We ran r²SCAN on a (303̄1)-oriented hexagonal CaNi₂Rh₃ surface in P6/mmm (ISPIN = 1) and found that its surface formation energy is 1.91 J m⁻².
We ran r²SCAN on monoclinic K₂HfO₂(O₂) in C2/c and found that its stabilisation energy of the self-trapped hole relative to the delocalised hole is 1.56 eV, its self-trapped hole level depth is 3.20 eV and its depth of the small hole polaron state localised on oxygen is 3.20 eV.
When trigonal Na₃LaAs₂ in P3̄m1 is calculated with r²SCAN, the cell volume per atom is 24.0 A^3/atom.
We ran r²SCAN on cubic CsY₃F₁₀ in Fm3̄m and found that its crystallographic density D_x is 4.91 g/cm³, its decomposition energy (negative if stable) is 5 meV per atom and its cohesive energy (E_coh) is 5.85 eV/atom.